Computed values

CaLaMgTaO$_{6}$ in P$\bar{1}$ by DFT-r2SCAN → bulk modulus 154 GPa